Calculated properties

Task: estimate the rVV10 result for LiI in Fm-3m.
Answer: ν_TO(Γ) 130 cm^-1
Experimentally, it has a zone-centre TO phonon of 144 cm⁻¹ (NaCl structure).